Calculated properties

V2Te in P4/nmm by r2SCAN+D3(BJ) => average volume per atom 17.8 Å³/atom